compound	case	functional	remark	result
Hacac adsorbed on Ru(0001)	Hacac: acetylacetone (enol)	detailed balance with unit sticking on optB88-vdW//rev-vdW-DF2	the same calculation in rev-vdW-DF2 missed its lab check on binding energies	log10 k_des (s⁻¹) at 200 °C 1.2; log10 k_des (s⁻¹) at 300 °C 4.4; log10 k_des (s⁻¹) at 400 °C 6.6
β-ZrF4(100) slab	reaction Zr* + 4 F* + 3 H2(g) → Zr vacancy + ZrH3F(g) + 3 HF(g) at a top Zr atom (originally bonded to 6 F), periodic surface cell, 1.54 nm² in area	ωB97M-V//r2SCAN+rVV10	r2SCAN+rVV10 missed its lab check on which materials etch	overall reaction energy per atom removed 10.21 eV
2-atom Sn cluster on bare NiSi(010), in the setting Pnma, whose b is the shortest axis	lowest-energy isomer located, incl. any surface reaction	r2SCAN+rVV10	this method missed its lab check; may include a change of the surface itself; it reacts with the surface, and a lower structure may well be missing; the thin slab distorts; the surface is metastable, as it has a lower form	average adatom–adatom binding energy per atom of the cluster, isolated-adatom reference (positive = attractive) -0.09 eV; mean adsorption energy per atom relative to free atoms (positive = exothermic) 4.30 eV
single N-for-O substitution in an amorphous InGaZnO4 model obtained by cooling at 3 K ps⁻¹	O site originally coordinated by Ga (1.87 Å), Zn (2.06 Å) and In (2.12 Å)	DD-PBE0	a learned potential made the glass; not checked against measurements, and a related check on crystals missed; one site in one model	reaction energy ΔE for V_O (charge 0) + ½N2 → filled site (charge -1) with EF at the conduction band minimum (negative if favourable) -0.53 eV; reaction energy ΔE for V_O (charge +2) + ½N2 → filled site (charge -1) with EF at the conduction band minimum (negative if favourable) -1.49 eV